Computed values

We ran GGA-PBEsol on CdZn7Se2Te6 (Pmm2) (-0.8% biaxial strain in the (010) plane) (remark: doubtful) and found that its mean high-frequency relative permittivity is 8.821 and its zero-frequency electronic refractive index (directional average) is 2.970.
We ran GGA-PBEsol on LaAlTe2 (lanthanum aluminum telluride) (#6) (remark: doubtful) and found that its mean high-frequency relative permittivity is 21.14 and its zero-frequency electronic refractive index (directional average) is 4.598.
We ran HLE16 on Hg2CuBS4 (#82) (remark: doubtful) and found that its mean high-frequency relative permittivity is 7.370 and its zero-frequency electronic refractive index (directional average) is 2.715.
We ran GGA-PBEsol on Mg3ZnSe4 (magnesium zinc selenide) (#166) (remark: doubtful) and found that its mean high-frequency relative permittivity is 7.817 and its zero-frequency electronic refractive index (directional average) is 2.796.